First-principles data

cubic antiperovskite Sr3GeO (Pm-3m) by DFT-HSE06 -> calculated least direct gap 0.24 eV
W2Ni7Pd (C2/m) by DFT-r2SCAN -> bulk modulus 255 GPa
Hg2CdS3 (Cmc21, no. 36) by r2SCAN+rVV10 -> volume 25 Å³ per atom
Mg4CdS5 (10-10) (P63/mmc, no. 194) by r2SCAN+rVV10 -> surface energy 0.9 J/m²
TlIn7Te8Se4 (P1, no. 1) by DFT-r2SCAN -> density 5.51 g/cm³, energy above competing phases 44 meV/atom, cohesive energy 2.84 eV/atom
O1-CoO2 (P-3m1, no. 164) by r2SCAN+U+rVV10 (remark: the magnetic order is undecided) -> net magnetic moment 0.0 μB per atom
Sc2Ge3Te (Cmcm) by DFT-r2SCAN -> shear modulus 48 GPa, Young's modulus 117 GPa
Ni3V2O8 (P4332, no. 212) by r2SCAN+U -> density 4.83 g/cm³, energy above competing phases 15 meV/atom [experiment: Ni3V2O8 (Cmce): density 4.86 g/cm³ (powder, X-ray density, X-ray and neutron diffraction)]
RuPt8 (301) (I4/mmm, no. 139), slab: large by RPBE -> adsorption energy of H by RPBE -0.33 eV, adsorption energy of O by RPBE 0.97 eV, adsorption energy of H less that of O by RPBE -1.30 eV
Cu2ZnGeSe2S2 (Pmn21, no. 31) by DD-RSH-CAM with spin-orbit coupling -> calculated excess of the least direct gap over the band gap by DD-RSH-CAM 0.00 eV
ScV5C5 (P2/m) by DFT-r2SCAN -> net magnetic moment 0.0 μB per atom
WPt (P4/mmm, no. 123) by DFT-PBEsol -> formation energy -0.2 eV per atom
Pr2AlO3N (I4mm) by r2SCAN, with faces that a learned potential relaxed and DFT didn't -> formation energy of a 5 nm particle, from slabs that a learned potential relaxed and DFT didn't -2.814 eV per atom
IrSn2Si (P21/c, no. 14) by DFT-r2SCAN -> shear modulus 50 GPa, Young's modulus 127 GPa
In2GaAlAs4 (P2221, no. 17) by the study of doping limits (r2SCAN, against HSE06's band edges) -> n-type doping limit below the conduction-band bottom -0.67 eV, p-type doping limit above the valence-band top -0.43 eV
Li6CdGe3Te2Se4S4 (P1, no. 1) by DFT-r2SCAN -> volume 24 Å³ per atom